1. bare GaAs(111)A(2×2) slab, neutral Se atom on As's site, A = 1.66 nm² per surface cell: HSE06-D3(BJ)//r²SCAN+rVV10 (remark: r2SCAN+rVV10 missed its lab check; its electronic state is in doubt; may include the trapping of the dopant's carrier) E(layer 4) − E(layer 6) -0.15 eV
2. clean In-adatom InN(0001)-(2×2) surface, neutral P atom on N's site, A = 1.30 nm² per surface cell: RPBE//r²SCAN+rVV10 (remark: r2SCAN+rVV10 missed its lab check; includes a rearrangement of the surface) E(layer 4) − E(layer 6) -0.22 eV